[SCAN] alpha-quartz SiO2 [P3121] (remark: doubtful: it includes the strain energy of another functional's geometry): ΔE_f = -3.09 eV per atom; vs experiment: formation enthalpy -910.94 kJ/mol (alpha, 298 K)
[vdW-DF-C09] InSbSeTe2 [R3m]: ΔE_f = -0.27 eV per atom